Q: What does rev-vdW-DF2 give for cyclo[CH(CH$_3$)CH$_2$CH$_2$CH$_2$CH$_2$CH$_2$]_ads → cyclo[C(CH$_3$)CH$_2$CH$_2$CH$_2$CH$_2$CH$_2$]_ads + H_ads at the molybdenum (110) surface (remark: not checked against measurements)?
A: The reaction energy with each species adsorbed separately is -0.05 eV.

Q: What does RPBE//rev-vdW-DF2 give for cyclo[C(CCH$_3$)CCHCHCH]* → cyclo[C(CCH$_3$)CCCHCH]* + H* on Ni/Si-terminated NiSi(111) (remark: not checked against measurements)?
A: The reaction energy with each species adsorbed separately is -0.36 eV.

Q: What does RPBE//rev-vdW-DF2 give for H loss from hfac* to give CF$_3$C(O)CC(CF$_3$)O* and H* on the (211) surface of iridium (hfac: hexafluoroacetylacetonate) (remark: not checked against measurements)?
A: The reaction energy with each species adsorbed separately is -0.39 eV.

Task: estimate the rev-vdW-DF2 result for Co(CH$_2$CHCH$_2$)(CO)$_2$* → Co(CH$_2$CHCH$_2$)(CO)* + CO* on Co(0001) (remark: this method puts whole depositions too far uphill).
Answer: reaction energy with each species adsorbed separately 0.00 eV

Task: estimate the r2SCAN+rVV10//rev-vdW-DF2 result for loss of one H from AlH$_2$(N(CH$_3$)$_2$)* to form AlH(N(CH$_3$)$_2$)* and H* on Al-terminated Al$_3$Ta(110) (remark: this method puts whole depositions too far uphill).
Answer: reaction energy with each species adsorbed separately 0.73 eV

Q: What does r2SCAN+rVV10//rev-vdW-DF2 give for Ta(NH$_3$)Cl* → Ta(HCl)(NH$_2$)* on the N-terminated ε-TaN(10$\bar{1}$1) surface (remark: this method puts whole depositions too far uphill)?
A: The reaction energy with each species adsorbed separately is 1.68 eV.

Task: estimate the RPBE//rev-vdW-DF2 result for the reaction CH$_3$NH$_2$* → CH$_3$* + NH$_2$* on Ru/Si-terminated CsCl-type RuSi(110) (remark: not checked against measurements).
Answer: reaction energy with each species adsorbed separately 0.56 eV

Task: estimate the rev-vdW-DF2 result for MoBr$_2$_ads → MoBr_ads + Br_ads on silicon-terminated Mo$_3$Si(110) (remark: this method puts whole depositions too far uphill).
Answer: reaction energy with each species adsorbed separately 0.30 eV

Task: estimate the RPBE//rev-vdW-DF2 result for SiF$_2$I$_2$* -> SiF$_2$I* + I* on RhSi(011) with the MnP structure, Si-terminated, in the b < a < c setting (remark: not checked against measurements).
Answer: reaction energy with each species adsorbed separately -1.15 eV

Task: estimate the RPBE//rev-vdW-DF2 result for the reaction H2* → 2 H* on Si-terminated tetragonal MoSi2(112) precovered with 12.1 Si per nm² (1.24 nm² cell) (remark: not checked against measurements; the surface itself rearranges; the layer rearranges into a lower form than its reference).
Answer: reaction energy with each species adsorbed separately -1.01 eV

Task: estimate the HSE06-D3(BJ)//r2SCAN+rVV10 result for the reaction [C4H12NSi]* + Ru(tmm)(CO)3 → [C4H12NSi]Ru(tmm)(CO)2* + CO (Ru(tmm)(CO)3 = tricarbonyl(trimethylenemethane)ruthenium) at a full inhibitor layer of bis(dimethylamino)dimethylsilane (bound by SiMe2(NMe2)2 + H* → SiC4H12N* + C2H7N; 3.1 per nm²), less one molecule per cell, on a-Ta$_2$O$_5$ slab with 4.7 surface OH per nm² (1.27 nm² cell) (remark: not checked against measurements; one patch of a glass that a learned potential made; the slab has a lower form).
Answer: E(adsorbed products) − E(separated reactants) 0.77 eV and ΔE$_r$ for non-interacting reactants going to non-interacting products 0.78 eV

Q: What does r2SCAN+rVV10//rev-vdW-DF2 give for the reaction MoCp2(NH)* → MoCp2* + NH* on Mo/N-terminated β-Mo2N(001) (remark: this method puts whole depositions too far uphill; the program warned about an electronic state)?
A: The reaction energy with each species adsorbed separately is -0.40 eV.

Task: estimate the rev-vdW-DF2 result for Ti(C$_2$H$_5$)F$_3$_ads → Ti(C$_2$H$_4$)F$_3$_ads + H_ads on aluminum-terminated Al$_3$Ti(110) (remark: this method puts whole depositions too far uphill).
Answer: reaction energy with each species adsorbed separately 0.43 eV

Q: What does r2SCAN+rVV10//rev-vdW-DF2 give for the surface step CH$_2$CHCHCH$_2$* + O* → CH$_2$CHCHCH* + OH* on the (0001) face of ruthenium (remark: not checked against measurements)?
A: The reaction energy with each species adsorbed separately is 0.47 eV.

Q: What does HSE06-D3(BJ)//r2SCAN+rVV10 give for the reaction GeCl2(g) → GeCl2* (addition to dangling bonds; the Ge atom bridges the two sites) at the two atoms of one dimer (bare Ge and bare Ge) on otherwise H-covered Ge(001)-2×1 (2.56 nm² cell) (remark: not checked against measurements)?
A: The ΔE$_{rxn}$ from the separated reactants to the product is -1.59 eV.

Q: What does RPBE//rev-vdW-DF2 give for *NH$_2$ + *O → *NH + *OH on the mixed N/Ti-terminated TiN(100) surface (remark: not checked against measurements)?
A: The reaction energy with each species adsorbed separately is 0.68 eV.

Q: What does rev-vdW-DF2//r2SCAN+rVV10 give for the reaction HfCpCl3 → HfCl3* + C5H5* (HfCpCl3 = trichloro(cyclopentadienyl)hafnium) on clean platinum (111) surface (1.07 nm² cell) (remark: not checked against measurements; its electronic state is in doubt)?
A: The E(adsorbed products) − E(separated reactants) is -2.93 eV.

Task: estimate the RPBE//rev-vdW-DF2 result for the loss of one H atom from adsorbed CH$_3$NCH to the Co/Si-terminated CoSi(100) surface, leaving CH$_3$NC* and H* (remark: not checked against measurements).
Answer: reaction energy with each species adsorbed separately 0.10 eV

Task: estimate the r2SCAN+rVV10//rev-vdW-DF2 result for the surface reaction between Al(CH$_3$)$_3$Cl* and WCl$_5$* giving Al(CH$_3$)$_2$Cl* and W(CH$_3$)Cl$_5$* on tungsten (110) (remark: this method puts whole depositions too far uphill; a bond is so stretched that an adsorbate may be little more than its pieces).
Answer: reaction energy with each species adsorbed separately 3.24 eV

Q: What does HSE06-D3(BJ)//r2SCAN+rVV10 with a CCSD(T) cluster correction give for the etch step (*O)SiCl3 + HCl(g) + H2O(g) → *OH + H2O(g) + SiCl4(g) (HCl breaking the last Si-O back bond, with H2O as the proton's relay; once the site has reacted with 2 HCl) on amorphous SiO$_2$ slab terminated with OH at an areal density of 4.1 nm⁻² (at the Si that starts bonded to O at 1.61, Cl at 2.01, Cl at 2.03 and Cl at 2.04 Å, whose 1.61 Å bond breaks, 1.45 nm² cell) (remark: not checked against measurements; one patch of a glass that a learned potential made; one site of one small amorphous model; the surface is metastable, as it has a lower form)?
A: The ΣE(isolated products) − ΣE(isolated reactants) is 0.40 eV, the reaction energy from separated reactants to adsorbed products is -0.21 eV and the ΔE for desorbing both volatile reaction products is 0.61 eV.

Task: estimate the optB88-vdW//rev-vdW-DF2 result for the formation of CH$_3$* and an adsorbed chlorine atom from CH$_3$Cl* on silicon-terminated C49-type TiSi$_2$(021) (Miller indices for a < c < b) (remark: not checked against measurements).
Answer: reaction energy with each species adsorbed separately -2.24 eV

Task: estimate the r2SCAN+rVV10 result for the reaction Cl* + H* → HCl(g) (recombinative desorption) at two top atoms that surface each other across a trough (Si-Cl and Ge-H) on otherwise H-passivated Si(110) surface (1.25 nm² cell) (remark: not checked against measurements).
Answer: overall reaction energy, products separated 2.84 eV, reaction energy, final state = products on the surface before desorption 2.62 eV and energy required to desorb the gaseous product 0.22 eV

Q: What does r2SCAN+rVV10 give for the reaction N-H* + BuCCH → N-(BuCCH·H)* (BuCCH = 1-hexyne) on amorphous Si$_3$N$_4$, surface groups: 4.3 NH$_2$/nm² + 4.3 NH/nm² (1.16 nm² cell) (remark: not checked against measurements; its edge-sharing tetrahedra may be unusually reactive; one patch of a glass that a learned potential made; the slab has a lower form)?
A: The E(adsorbed products) − E(separated reactants) is -1.89 eV.

Task: estimate the optB88-vdW//r2SCAN+rVV10 result for the reaction WF6 → WF5* + F* at a full inhibitor layer of bis(dimethylamino)dimethylsilane (bound by SiMe2(NMe2)2 + H* → SiC4H12N* + C2H7N; 1.8 per nm²), less one molecule per cell, on a-Al$_2$O$_3$ slab with 7.2 surface OH per nm² (1.11 nm² cell) (remark: not checked against measurements; one patch of a glass that a learned potential made; other bonds change too; the slab has a lower form).
Answer: E(adsorbed products) − E(separated reactants) -1.89 eV